- 3C-silicon carbide, vanadium substitutional on Si, 3C polytype, charge 0, spin 1/2, about D2d symmetry, nucleus: Si with 4 C at 1.88 to 1.89 Å, 3.09 Å from the atom with the most spin, mean of 4 alike: DD-PBE0 on HSE06 geometries (remark: the isotropic part lacks core polarization) isotropic ²⁹Si hyperfine parameter A_iso -0.32 MHz, silicon-29 dipolar hyperfine coupling constant (A∥ − A_iso)/2 -0.38 MHz